the first transition state in the aqueous cleavage of the Si-O bond of Si((CH2)3NH2)(OH)2-OSiH3 (a cluster model of a low-k film or a silane's monolayer) by HF, 3 further explicit waters, etchant at 1 mol/L, associative path; at this point: Si-F forms by B3LYP-D4/C-PCM => Si(central)–O(leaving) bond length 1.683 Å, imaginary frequency magnitude 146 cm-1, Si-F distance (forming bond) 2.215 Å, entering group–reaction centre–leaving group angle 174 °
the transition state of the gas-phase reaction Si(CH3)3(OCH3) + HOSiH2OSiH2OH → Si(CH3)3(OSiH2OSiH2OH) + CH3OH, singlet path; path: proton relay through the neighboring OH; second reactant: a molecular model of a pair of neighbouring silanols; surface modeled: silica by ωB97X-D3(BJ) => Si-O distance (forming bond) 2.29 Å, Mayer bond order (MBO) of the Si–O bond being formed 0.32, H-O distance (shorter forming bond) 1.04 Å, H-O Mayer bond order (shorter forming bond) 0.74, H-O distance (longer forming bond) 1.05 Å, H-O Mayer bond order (longer forming bond) 0.75
second transition state in the aqueous cleavage of the Si-O bond of Si(OSiH3)2F-OSiH3 (a cluster model of SiO2) by HF with acetic acid, 3 further explicit waters, etchant at 1 mol/L, its parts already together, associative path; at this point: H transfer by B3LYP-D4/C-PCM => Si(central)–O(leaving) bond length 1.844 Å, imaginary frequency magnitude 525 cm-1
fourth transition state in the aqueous cleavage of the Si-O bond of Si(OSi(OH)3)2F-OSi(OH)3 (a cluster model of SiO2) by water, 3 further explicit waters, in pure water, associative path; at this point: Si-O breaks by B3LYP-D4/C-PCM => Si(central)–O(leaving) bond length 2.203 Å, imaginary frequency magnitude 84 cm-1
intermediate in the aqueous cleavage of the Si-O bond of Si(OH)3-OPO(OH)2 (a cluster model of phosphosilicate glass) by OH⁻, 3 further explicit waters, etchant at 1 mol/L, associative path; at this point: adduct by B3LYP-D4/C-PCM => Si(central)–O(leaving) bond length 1.842 Å
the third transition state in the aqueous cleavage of the Si-O bond of Si(OSiH3)F2-OSiH3 (a cluster model of SiO2) by HF, 1 further explicit water, etchant at 1 mol/L, associative path; at this point: Si-O breaks by B3LYP-D4/C-PCM => Si(central)–O(leaving) bond length 2.237 Å, imaginary frequency magnitude 154 cm-1
second intermediate in the aqueous cleavage of the Si-O bond of SiF3-OSO2OH (a cluster model of SiO2 in sulfuric acid) by F⁻, 3 further explicit waters, etchant at 1 mol/L, associative path; at this point: adduct by B3LYP-D4/C-PCM => Si(central)–O(leaving) bond length 1.806 Å
aqueous-phase Si(OSiH3)(OH)2-OSiH3, starting structure, before any attack on the bond at the dash by B3LYP-D4/C-PCM => Si(central)–O(leaving) bond length 1.619 Å
second transition state in the aqueous cleavage of the Si-O bond of Si(OSi(OH)3)2(OH)-OSi(OH)3 (a cluster model of SiO2) by F⁻, 3 further explicit waters, etchant at 1 mol/L, associative path; at this point: Si-O breaks by B3LYP-D4/C-PCM => Si(central)–O(leaving) bond length 2.375 Å, imaginary frequency magnitude 175 cm-1
second intermediate in the aqueous cleavage of the Si-O bond of SiF3-OAs(OH)2 (a cluster model of arsenic-doped oxide) by HF with H3O⁺, 3 further explicit waters, etchant at 1 mol/L, its parts already together, associative path; at this point: adduct by B3LYP-D4/C-PCM => Si(central)–O(leaving) bond length 1.712 Å
intermediate in the aqueous cleavage of the Si-O bond of Si(CH2Cl)(OH)2-OSiH3 (a cluster model of a low-k film or a silane's monolayer) by water (helped by H3PO4), 3 further explicit waters, etchant at 1 mol/L, associative path; at this point: adduct by B3LYP-D4/C-PCM => Si(central)–O(leaving) bond length 1.766 Å
the second intermediate in the aqueous cleavage of the Si-O bond of Si(OH)3-OB(OH)3⁻ (a cluster model of borosilicate glass) by F⁻, 3 further explicit waters, etchant at 1 mol/L, associative path; at this point: adduct by B3LYP-D4/C-PCM (remark: continuum solvation is poor at so high a charge) => Si(central)–O(leaving) bond length 1.903 Å, Si-F bond length (entering group) 1.706 Å, ∠(new ligand–central atom–leaving group) 178 °
gas-phase reaction Si(CH3)2(N(CH3)2)2 + Si(OCH3)(OSiH3)3 → Si(CH3)2(N(CH3)2)(OSi(OSiH3)3) + N(CH3)3, second reactant: a molecular model of a methoxy group; surface modeled: silica by ωB97X-D3(BJ) => Si-O distance (new bond, first product) 1.66 Å, Si–O Mayer bond order in the first product (new bond) 1.07, Hirshfeld atomic charge of the silicon at the reaction centre in the first product 0.47 e, C-N bond length in the second product (bond formed by the reaction) 1.45 Å, MBO(C–N) for the new bond in the second product 1.01, Hirshfeld net atomic charge on the carbon atom at the site of reaction in the second product -0.07 e
reactant complex (RC) for Si(OCH3)3(CH2CH2CH3) + SiF(OSiH3)3 → SiF(OCH3)2(CH2CH2CH3) + Si(OCH3)(OSiH3)3 in the gas phase, singlet; second reactant: a molecular model of a fluoride; surface modeled: silica by ωB97X-D3(BJ) => Si–O distance (bond formed in the reaction) 3.12 Å, MBO(Si–O) for the bond formed during the reaction 0.00
second transition state in the aqueous cleavage of the Si-O bond of SiF-O at a corner of the cage Si4O6, whose other corners bear H (a cluster model of SiO2) by HF2⁻, 3 further explicit waters, etchant at 1 mol/L, associative path; at this point: Si-F forms and H transfer by B3LYP-D4/C-PCM => Si(central)–O(leaving) bond length 1.774 Å, imaginary frequency magnitude 39 cm-1, Si-F distance (forming bond) 2.849 Å, entering group–reaction centre–leaving group angle 84 °
the fourth transition state in the aqueous cleavage of the Si-O bond of SiF3-OPO(OH)2 (a cluster model of phosphosilicate glass) by HF, 3 further explicit waters, etchant at 1 mol/L, associative path; at this point: Si-O breaks and H transfer by B3LYP-D4/C-PCM => Si(central)–O(leaving) bond length 2.947 Å, imaginary frequency magnitude 67 cm-1